Computed values

Crystal  Symmetry  Theory  E_form [eV atom⁻¹]
orthorhombic C4 Cu1 Ti6  No. 63  r2SCAN  -0.80
orthorhombic Al1 Co1 Cu2 O7 Sr2  No. 46  r2SCAN+U  -2.08
Ca2RuRh3Si4  P-4m2  r2SCAN  -0.99
Fr2Na3Br5  C2/m  r2SCAN+rVV10  -1.83
Pd6Pt2Au3  P-1  r2SCAN  -0.03
tetragonal Mg4 Rh3 Zn1  No. 139  r2SCAN  -0.45
orthorhombic Cl3 Eu1 Rb1  No. 62  r2SCAN+rVV10  -2.60
triclinic C10H12FeN6O2PdS4  No. 2  r2SCAN+rVV10  -0.11
orthorhombic Ba1 Pa1 S3  No. 62  r2SCAN+rVV10  -2.18
monoclinic In2 Ni1 Sr6  No. 14  r2SCAN  -0.20
monoclinic C3 Ga3 Hf4 Ti2  No. 15  r2SCAN  -0.84
hexagonal Ir1 Ni1 Ti1  No. 194  r2SCAN  -0.72